First-principles data

Task: estimate the PBEsol result for Cu4Te4Ti [I-42m].
Answer: formation energy per atom -0.3 eV per atom

Task: estimate the PBEsol result for ordered In0.5Al0.5Te [R-3m].
Answer: formation energy per atom -0.3 eV per atom

Q: What does RPA@r2SCAN give for PdPtIn2 [Fm-3m]?
A: The formation energy per atom is -0.6 eV per atom.

Q: What does rMS-RPBEl give for MoTiZn4 [F-43m]?
A: The formation energy per atom is -0.1 eV per atom.

Task: estimate the SOGGA result for Mg3Mo2Rh6W [Cmmm].
Answer: formation energy per atom -0.3 eV per atom

Task: estimate the optB88-vdW result for Pt3S3Se2Te [P3m1].
Answer: formation energy per atom -0.4 eV per atom

Task: estimate the PET-OMAD-S+D3(BJ) (machine-learned potential) result for In2Ga2STe3 [P3m1].
Answer: formation energy per atom -0.3 eV per atom

Q: What does PBEsol give for AsGa4NP2 [Pmm2]?
A: The formation energy per atom is -0.3 eV per atom.